formula, space group, case, functional, remark, result
RbGaPH, P3m1, "V_H^0 center, 36 atoms per supercell", r2SCAN+D3(BJ)-ATM, -, net spin moment of the cell 1 μB; largest spin moment on one atom 0.159 μB
SbAsO3, -, "V_Sb^0 center in a sheet, 30 atoms per supercell", MGGAC, -, net spin moment of the cell 1 μB; largest spin moment on one atom 0.250 μB
wurtzite-derived zinc silicon nitride, -, "Ge_N center (site 2 of 2), on 1 of 16 sublattice sites", TASK, -, net spin moment of the cell 0.995 μB; largest spin moment on one atom 0.312 μB
Al3As2Sb, Pm, "V_As^0 center (site 3 of 4), 48 atoms per supercell", r2SCAN+D4, -, net spin moment of the cell 1 μB; largest spin moment on one atom 0.112 μB
Ruddlesden–Popper Sr3Ti2O7, -, "Ag_Ti center, 25% Ag doping", AK13, "doubtful: the moment doesn't fit the electron count, so bands are partly filled on this k-mesh", net spin moment of the cell 0.876 μB; largest spin moment on one atom 0.295 μB
ThOI2, R3m, "V_I^0 center (site 2 of 2), 28 atoms per supercell", TPSSh, doubtful, net spin moment of the cell 1 μB
SrY2O4 (strontium yttrium oxide), Cmcm, "Na_Sr center, 10% Na doping", r2SCAN+D3(BJ), -, net spin moment of the cell 1 μB; largest spin moment on one atom 0.056 μB
Y2LuAlO6, R-3, "Hf_Y center, on 1 of 8 sublattice sites", DFT (LDA), -, net spin moment of the cell 0.999 μB; largest spin moment on one atom 0.281 μB
β-NaFeO2-type magnesium silicon nitride, -, "Re_Mg center, 25% Re doping", PBEsol+SOC, "doubtful: the moment doesn't fit the electron count, so bands are partly filled on this k-mesh", "net spin moment of the cell 0.853 μB; largest spin moment on one atom 0.535 μB; largest orbital moment on one atom, in size 0.137 μB"
MgHgZnS3, P3m1, "V_Zn^0 center (site 2 of 2), 48 atoms per supercell", r2SCAN+D3(BJ), "doubtful: the moment doesn't fit the electron count, so bands are partly filled on this k-mesh", net spin moment of the cell 1.556 μB; largest spin moment on one atom 0.270 μB
cubic cadmium sulfide, F-43m, "Pd_Cd center, on 1 of 16 sublattice sites", DFT-PBEsol, -, net spin moment of the cell 2 μB; largest spin moment on one atom 0.792 μB
CuSO4, Pnma, "neutral Cu interstitial, 48-atom cell", DFT-r2SCAN, not the ground state, net spin moment of the cell 7 μB; largest spin moment on one atom 0.664 μB
TaNbO5, Pm, "V_Ta^0 center, 28 atoms per supercell", revTPSS, -, net spin moment of the cell 5 μB; largest spin moment on one atom 0.882 μB
Sc2FeS4, I4_1/amd, "Cu_i^0 center, 28 atoms per supercell", HSEsol, -, net spin moment of the cell 15 μB; largest spin moment on one atom 3.443 μB
Ni3O4, Cmmm, "V_Ni^0 center (site 2 of 2), 28 atoms per supercell", DFT-HSE06, -, net spin moment of the cell 12 μB; largest spin moment on one atom 1.657 μB
Sr3AsSb, Pmmn, "Te_As center, on 1 of 6 sublattice sites", DFT-PBEsol, "doubtful: the moment doesn't fit the electron count, so bands are partly filled on this k-mesh", net spin moment of the cell 0.832 μB; largest spin moment on one atom 0.023 μB
YAP (yttrium orthoaluminate), -, "Pb_Y center, on 1 of 8 sublattice sites", DFT (LDA), -, net spin moment of the cell 0.931 μB; largest spin moment on one atom 0.204 μB
HMnNiO3, Cmc21, "Ag substituting for Mn, 1 in 4", DFT-r2SCAN, -, net spin moment of the cell 4 μB; largest spin moment on one atom 3.362 μB
PbB2ZrO6, R-3, "Ga_Pb center, on 1 of 7 sublattice sites", TM, -, net spin moment of the cell 1 μB; largest spin moment on one atom 0.416 μB
Ba3MnGe2O8, P-3m1, "Mn_Ge^0 center, 28 atoms per supercell", TASK, -, net spin moment of the cell 13 μB; largest spin moment on one atom 4.630 μB
Al8PAs5Sb2, Cm, "neutral Sb vacancy (site 1 of 2), 48-atom cell", r2SCAN+D3(BJ), -, net spin moment of the cell 1 μB; largest spin moment on one atom 0.142 μB
GdTaO4, P2/c, "Cr substituting for Ta, 1 in 4", DFT-r2SCAN, -, net spin moment of the cell 29 μB; largest spin moment on one atom 6.758 μB
KOsOBr4, -, "Ba substituting for K in a sheet, 1 in 4", rMGGAC, "doubtful: the cells may be in different spin or electronic states, so their differences needn't come from the stated change", net spin moment of the cell 1.676 μB
Li3Tl2Br5, C2/m, "V_Br^0 center (site 3 of 3), 30 atoms per supercell", MGGAC, -, net spin moment of the cell 1 μB; largest spin moment on one atom 0.115 μB
YSc3Al3N7, Cm, "V_Al^0 center (site 3 of 3), 42 atoms per supercell", DFT-PBEsol, "doubtful: the moment doesn't fit the electron count, so bands are partly filled on this k-mesh", net spin moment of the cell 1.879 μB; largest spin moment on one atom 0.361 μB
H6AlO4I, C2/c, "Te substituting for I, 1 in 4", AM05, -, net spin moment of the cell 1 μB; largest spin moment on one atom 0.440 μB
ordered InSe0.75S0.25, -, "V_In^0 center (site 3 of 8) in a sheet, 32 atoms per supercell", r2SCAN+rVV10, "doubtful: the cells may differ in a second way, such as a distortion that only some of them made, so their differences needn't come from the stated change", net spin moment of the cell 0.333 μB; largest spin moment on one atom 0.029 μB
YScO3 (yttrium scandate), Imma, "Ba_Y center, 25% Ba doping", LAK, -, net spin moment of the cell 1 μB; largest spin moment on one atom 0.572 μB
epsilon-iron monosilicide, -, "Mo_Si center, on 1 of 16 sublattice sites", DFT-PBEsol, -, net spin moment of the cell 2.018 μB; largest spin moment on one atom 0.595 μB
haydeeite (MgH6Cu3O6Cl2), -, "Li_i^0 center, 36 atoms per supercell", DFT-PBEsol, -, net spin moment of the cell 5 μB; largest spin moment on one atom 0.610 μB
double perovskite MgLa2GeO6, -, "Ca_La center, on 1 of 8 sublattice sites", r2SCAN+D3(BJ)-ATM, -, net spin moment of the cell 0.994 μB; largest spin moment on one atom 0.048 μB
Na2Ti6O13 (sodium hexatitanate), C2/m, "Pb_Na center, on 1 of 4 sublattice sites", DFT-PBEsol, doubtful, net spin moment of the cell 0.329 μB; largest spin moment on one atom 0.041 μB